DFT results

Within rev-vdW-DF2, CH3CHCH2N(CH3)CH3 on Ni/Si-terminated NiSi(111) is found to have a net Bader charge on the adsorbate of -0.54 e, a work function change on adsorption (one adsorbate per 1.16 nm²) of -0.99 eV and a highest harmonic wavenumber of the adsorbate of 3031 cm-1.

Within r2SCAN, polar orthorhombic HfO2 (space group Pca2₁) (coherent (nucleation-free) switching with polar-spacer role reversal, (101) film, -1% biaxial strain) (remark: the same calculation in r2SCAN+rVV10 missed its lab check; real films switch at far lower fields) is found to have an intrinsic coercive field from the path's steepest slope (forward) of 11.8 MV/cm and an intrinsic coercive field from the path's steepest slope (backward) of 12.0 MV/cm.

the surface reaction HCOOH_ads → HCO_ads + OH_ads on Mo(110) with a F precoverage of 10.7 × 10¹⁴ atoms/cm² (simulation cell of 1.12 nm² in the surface plane) was studied in harmonic transition-state theory on optB88-vdW//rev-vdW-DF2 (remark: the same calculation in rev-vdW-DF2 missed its lab check on clean surfaces' barriers; the layer has a lower arrangement that the search missed; the barrier may be too high, as the path starts above the reactants' lowest state; the layer rearranges into a higher form than its reference, and a lower one may exist; any barrier to entering the layer is left out), where its log10 of the reaction probability per collision from the gas (300 °C, if the layer doesn't block it) equals 0.0.

the gas-phase abstraction Ni(tmeda)Cl2 + CH3 → Ni(CH3N(CH3)CH2CHN(CH3)CH3)Cl2 + CH4 (tmeda: tetramethylethylenediamine) was studied in PW6B95-D3(BJ)//ωB97X-D3(BJ) (remark: the same calculation in ωB97M-V missed its lab check on transition metals' reaction enthalpies; spin-contaminated), where its reaction enthalpy at 298 K equals -90.0 kJ/mol.

a free-standing (101) film of 6 cation layers cut from tetragonal (P42/nmc) HfO2 (indexed on a 3.6 × 3.6 × 5.2 Å cell, bare, doped with 2 Al for Hf and 1 O vacancy per 45 Å² cell, dopants in the middle layers) was studied in one-shot HSE06 on r²SCAN+rVV10 orbitals and geometries (remark: not checked against measurements; the doped film is only metastable; the k-mesh can miss a band edge), where its ionisation energy (face with the higher vacuum level) equals 7.83 eV, its ionisation energy (face with the lower vacuum level) equals 7.73 eV, its electron affinity (face with the higher vacuum level) equals 2.56 eV, its electron affinity (face with the lower vacuum level) equals 2.46 eV and its computed band gap (counting any surface states) equals 5.3 eV.

Within r²SCAN-D4//PBE0-D3(BJ), the gas-phase reaction SbCl2(OiPr) → SbCl2 + OiPr (remark: not checked against measurements) is found to have a bond dissociation enthalpy at 298 K of 295.9 kJ/mol.

gaseous InMe2(SiCl3) (name: dimethyl(trichlorosilyl)indium) was studied in binary-encounter-Bethe (BEB) theory on Hartree-Fock orbitals with an ωB97M-V threshold (remark: not checked against measurements), where its total electron-impact ionization cross section at 10 eV equals 0.167 Å², its total electron-impact ionization cross section at 12 eV equals 0.744 Å², its total electron-impact ionization cross section at 15 eV equals 2.67 Å², its total electron-impact ionization cross section at 20 eV equals 7.89 Å², its total electron-impact ionization cross section at 30 eV equals 14.8 Å² and its total electron-impact ionization cross section at 50 eV equals 20.5 Å².

Within r2SCAN, Ti at the coincidence boundary between Cu (111) and hexagonal wurtzite AlN (000-1) terminated by N (interfacial solute density of one atom per 0.72 nm², 13:9 surface cells in coincidence at 13.9°, AlN side strained by -2.2% and -2.2%) (remark: not checked against measurements; an idealized interface, with no sites tried inside the AlN) is found to have a segregation energy from a substitutional site in bulk Cu (negative if bound) (most stable site) of -2.13 eV.

A N_i center in beta-gallium(III) oxide in C2/m (total spin moment of 2 μB in the +1 charge state and 1 μB in the 0 charge state, with a metastable structure in the +1 charge state) was studied in HSE06 (remark: such barriers missed their lab check, and real ones can be far lower), where its classical capture barrier from the configuration-coordinate curves (electron capture at charge +1) equals 0.05 eV and its Marcus capture barrier (electron capture at charge +1) equals 0.07 eV.

wz-Al0.75Sc0.25N with Si and compensating vacancies on 12.5% and 4.17% of the cation lattice sites, respectively (no applied stress, one SQS realization with cell contents Al28Sc12Si6N48, uniformly poled (one domain)) was studied in PBEsol (remark: the same calculation in r2SCAN+rVV10 missed its lab check), where its piezoelectric constant d33 equals 16.3 pm/V, its piezoelectric constant d31 equals -5.6 pm/V, its piezoelectric constant d15 equals -2.5 pm/V and its piezoelectric constant d33,f of a clamped film (along c) equals 10.70 pm/V.

Within rev-vdW-DF2, 3-atom copper cluster on the (110) surface of silicon, each top Si atom capped by one H (best structure from the search, no reaction with the substrate) (remark: the same calculation in r2SCAN+rVV10 missed its lab check; rests on an intact structure that is metastable against reacting with the surface) is found to have a binding energy per atom against isolated adatoms (positive if bound) of 0.55 eV, an energy to detach one atom as an isolated adatom of 0.79 eV, an energy per atom relative to the bulk metal of 1.71 eV and a binding energy per atom against free atoms (positive if bound) of 1.89 eV.

V_Si-H_i in beta-silicon carbide (3C polytype, charge -1, spin 1, about C3v symmetry, nucleus: C with 4 Si at 1.88 to 1.91 Å, 2.97 Å from the atom with the most spin, mean of 6 alike) was studied in r²SCAN on HSE06 geometries (remark: in a test radical the isotropic part was over 25% off the all-electron value), where its isotropic ¹³C hyperfine coupling a equals 7.89 MHz and its axial ¹³C hyperfine coupling b (A∥ = a + 2b) equals 1.87 MHz.

4H-SiC (space group P6₃mc) with 1.56% of the Si atoms replaced by Sb (7.6×10²⁰ cm⁻³) (uncharged dopants in a regular array, each on a hexagonal site next to 4 carbon atoms, r2SCAN lattice as before doping, 3m symmetry at the dopant, SOC ignored) was studied in HSE06 on r²SCAN geometries (remark: this method missed its lab check; another form is close in energy, and other methods may prefer it), where its optical effective mass along c (undoped host with as many electrons in rigid bands) equals 0.559 m_e and its optical effective mass perpendicular to c (undoped host with as many electrons in rigid bands) equals 0.364 m_e.

thermal ALD of Al3Ti on Al-terminated Al3Ti(110) from Ti(CH3)2Cp2, then Al(CH3)3 (doses: 10 Pa for 2 s then 100 Pa for 10 s, with 5 s purges) was studied in a mean-field microkinetic model on optB88-vdW//rev-vdW-DF2 (worse than guessing on published processes) (remark: this model missed its lab check; the model has no sink for the precursor's carbon, so any that stays limits growth; saturation is unsure, as dense layers rebuild the surface; no growth of Al3Ti, with solid TiC favoured; that may be false, as this functional puts deposition too far uphill; the amount may depend on the film's assumed reach), where its net Al growth per cycle (200 °C) equals 0.00 atoms/nm² and its net Ti growth per cycle (200 °C) equals 0.00 atoms/nm².

the reaction SiH4* → SiH3* + H* on Si-terminated tetragonal MoSi2(112) precovered with 14.5 F per nm² (1.24 nm² cell) was studied in harmonic transition-state theory on RPBE//rev-vdW-DF2 (remark: the surface itself rearranges; the layer has a lower arrangement that the search missed; the barrier may be too high, as the path starts above the reactants' lowest state; the saddle has no imaginary mode on a rigid slab; the layer rearranges into a higher form than its reference, and a lower one may exist; may include a further rebuilding of the surface; the reactant is unbound in this method, so this means little), where its log10 of the forward rate constant in s⁻¹ (200 °C) equals -8.1, its log10 of the forward rate constant in s⁻¹ (300 °C) equals -4.8 and its log10 of the forward rate constant in s⁻¹ (400 °C) equals -2.5.

Within r2SCAN, an O atom (bonded to 1 In, 1 Ga and 1 Zn at 1.87 to 2.07 Å) in low-density non-crystalline InGaZnO4 (mass density 4.75 g/cm³) (no defects, quench #2) (remark: such values missed their lab check; a learned potential made the glass) is found to have a quadrupole coupling C_Q of ¹⁷O of 5.46 MHz and a field-gradient asymmetry η of 0.78.